Simulation summary

| compound | symmetry | system | method | remark | transverse orbital magnetoresistance Δρ/ρ (averaged over three axes, with field times mean free path at 100 T nm) [%] | transverse orbital magnetoresistance Δρ/ρ (averaged over three axes, with field times mean free path at 1000 T nm) [%] | longitudinal orbital magnetoresistance Δρ/ρ (averaged over three axes, with field times mean free path at 100 T nm) [%] | longitudinal orbital magnetoresistance Δρ/ρ (averaged over three axes, with field times mean free path at 1000 T nm) [%] |
|---|---|---|---|---|---|---|---|---|
| YNiB4 | #139 | r2SCAN-optimized geometry | r²SCAN + Boltzmann transport with a constant mean free path | not checked against measurements | 2.3 | 49 | 1.0 | 24 |
| fcc Ca | #225 | r2SCAN-optimized geometry | HSE06 + Boltzmann transport with a constant mean free path | not checked against measurements | 1.5 | 42 | 1.3 | 33 |
| Pd2B | Pnnm | r2SCAN structure, axes c < a < b | LAK + Boltzmann transport with a constant mean free path | not checked against measurements | 0.39 | 15 | 0.14 | 6.5 |
| La2InGe2 | #127 | r2SCAN-optimized geometry | HSE06 + Boltzmann transport with a constant mean free path | not checked against measurements | 1.2 | 33 | 0.58 | 15 |